r2SCAN+rVV10 gives a (0001) slab of GaN in the wurtzite structure between the NbO2 faces of shorted SrNbO3(001) electrodes (single domain, 8 cation planes thick, cubic perovskite SrNbO3 strained to the film's lattice) (remark: the same calculation in HSE06 missed its lab check; an interface reacted; sensitive to the k-mesh; in GaN, electron barriers came out too high and hole barriers too low) an electron injection barrier at the electrode from which the polarization points away of 0.69 eV, an n-type SBH (polarization into the interface) of 0.89 eV, a Schottky barrier for holes ΦBp (P away from the contact) of 1.63 eV and a hole barrier height for polarization directed toward the interface of 1.44 eV.

optB88-vdW//rev-vdW-DF2 predicts that CH3CH2I adsorbed on Rh(111) with a precoverage of 3.0 CH2CHCH2 nm⁻² (periodic surface cell of 1.01 square nanometres) (remark: the same calculation in rev-vdW-DF2 missed its lab check on clean surfaces) has a binding energy to the surface (negative if bound) of -1.00 eV and an adsorption energy relative to that on the clean surface (positive = destabilized) of 0.32 eV.

r2SCAN ΔSCF on r2SCAN+rVV10 geometries gives a surface Cu atom (bonded to 9 Cu, and to Cl of the adsorbate; level with the adsorbate-free surface's top heavy atom; one of 5 alike) beside the adsorbed product of the step WCl5 → WCl4* + Cl* on bare Cu(111) slab (adsorption density 1.14 nm⁻²) (remark: its lab check passed, but had no case like this; may be in another magnetic state; the product may have lower forms) a Cu 2p3/2 core-level binding energy relative to EF (calibrated against one experimental peak) of 932.26 eV, a Cu 2p3/2 binding energy shift relative to the substrate peak of -0.54 eV, an initial-state term of ΔEB(Cu 2p3/2) relative to the substrate line of -0.36 eV and a ΔBE_final(Cu 2p3/2) vs. substrate peak of -0.18 eV.

rev-vdW-DF2//r2SCAN+rVV10 predicts that the reaction O-ZnEt* + H2O2 → O-Zn(OEt)* + H2O (oxidant's insertion; following O-H* + ZnEt2 → O-ZnEt* + C2H6; the grafted Zn is bonded to one O and one OH of the surface) on hydroxylated wurtzite ZnO(0001) with 5.6 bridging OH/nm² (1.08 nm² simulation cell) (remark: not checked against measurements; the polar slab has an unscreened field) has a ΔE_ads before reaction (negative if bound) of -1.42 eV.

HSE06 on r2SCAN geometries gives a Ga atom (bonded to 5 O at 1.83 to 2.08 Å) in amorphous Ga-Zn mixed oxide with a molar Ga-to-Zn ratio of 2:1 (defect-free, melt-quenched sample 3) (remark: such values missed their lab check; a learned potential made the glass) a C_Q(⁷¹Ga) of -18.0 MHz.

ωB97M-V/SMD//B3LYP-D4 with no outer waters predicts that [Pb(C3H4N2)(H2O)3]²⁺(aq) + C3H4N2(aq) ⇌ [Pb(C3H4N2)2(H2O)2]²⁺(aq) + H2O (ligand, in any protonation state: imidazole) (remark: this method missed its lab check; the method's mean absolute error on like measurements is 9.3 log units) has a base-10 logarithm of the binding constant K at 25 °C of 1.1 and a standard Gibbs free energy of reaction at 25 °C of -6.1 kJ mol⁻¹.

LAK with a full core hole on r2SCAN geometries predicts that an O atom (of a hydroxyl; neighbours Zn at 1.99 Å (which has 4 O), Zn at 2.04 Å (4 O), Zn at 2.07 Å (5 O); H at 0.999 Å; 1.0 Å from the defect) at interstitial H (charge +1; as a hydroxyl; nearest metals Zn at 2.3 Å, Zn at 2.4 Å, Zn at 2.6 Å, Zn at 2.7 Å and Zn at 2.8 Å) in amorphous In-Zn mixed oxide with a molar In-to-Zn ratio of 1:5 (convolved with a 1 eV broadening function, energies calibrated on the observed peak of ZnO) (remark: not checked against measurements; a learned potential made the glass; includes a lasting rearrangement of the glass) has a X-ray absorption cross-section σ at O K-edge peak 1 of 4 of 0.87 Mb, a peak absorption cross section at the oxygen K edge (2nd peak out of 4) of 1.32 Mb, an O K-edge XAS peak height (absolute cross section, 3rd of 4 peaks) of 0.68 Mb and an O K-edge absorption cross section at the 4th of 4 peaks of 0.46 Mb.

r2SCAN on HSE06 geometries predicts that a defect pair of an O vacancy defect and Si incorporated on the Hf sublattice in ordered Hf0.5Zr0.5O2 (space group Pc, monoclinic) (spin-1/2 center of approximate C1 symmetry in the +1 charge state, on the O site bonded to 2 Hf and 2 Zr (mean bond length 2.19 Å), polar o-phase, Hf and Zr ordered on alternate (001) planes) (remark: this charge is never the stable one) has a total spin-up minus spin-down population of the Hf atoms of 0.29 electrons, a total spin-up minus spin-down population of the O atoms of 0.30 electrons, a total spin-up minus spin-down population of the Si atoms of 0.00 electrons and a total spin-up minus spin-down population of the Zr atoms of 0.41 electrons.

ωB97M-V/SMD//B3LYP-D4 with no outer waters predicts that [CeF3(H2O)4] dissolved in water (distorted pentagonal bipyramidal, doublet) has an E_HOMO of -8.020 eV, an ε_LUMO (orbital may be diffuse) of 0.379 eV, a continuum-model energy of solvation of -265.6 kJ mol⁻¹ and an electric dipole moment (μ) of 18.84 D.

r2SCAN+rVV10 + transition-state theory with a kT/h prefactor gives an ordinary Hf-O bond near the o-phase Hf0.5Zr0.5O2(100)/a-SiO2 interface (0.2 Å into the orthorhombic Hf0.5Zr0.5O2 from interface 1, total charge 0, reaction: among the atoms of Hf-O + HF, a step that breaks Zr-O, Hf-O, Hf-O, Hf-O, Si-O and F-H and forms Zr-O, Hf-O, Hf-O, Si-F and O-H) (remark: one path at one site in one model; a more direct path may be much lower; an end point may not be fully relaxed; the path dips below its end; not checked against measurements) a zero-point-corrected log10 of the reverse reaction rate in s⁻¹ at 125 °C of -5.0 and a zero-point-corrected log10 of the reverse reaction rate in s⁻¹ at 400 °C of 2.5.

LAK on r2SCAN geometries gives an In atom (neighbours O at 2.07, 2.13, 2.18 and 2.19 Å; H at 1.86 Å; nearest metal In at 3.18 Å; 1.86 Å from the defect) at an O vacancy holding two H (charge +2; as one H on metal and a hydroxyl; the missing O was bonded to 3 In; nearest metals In at 2.0 Å, In at 2.1 Å, In at 2.3 Å, Zn at 3.4 Å and In at 3.6 Å) in amorphous In-Zn mixed oxide with a molar In-to-Zn ratio of 5:1 (remark: such values missed their lab check, which had only other elements; a learned potential made the glass) a ¹¹⁵In quadrupolar coupling constant C_Q of 129 MHz and a η (EFG) of 0.50.

optB88-vdW//rev-vdW-DF2 gives the reaction HCl* → Cl* + H* on Ni-terminated δ-Ni2Si(100) (axes b < a < c) precovered with 5.7 Cl per nm² (periodic surface cell of 1.05 square nanometres) (remark: the same calculation in rev-vdW-DF2 missed its lab check on clean surfaces' barriers; any barrier to entering the layer is left out) an apparent activation barrier, referenced to the gas-phase reactant of -0.37 eV.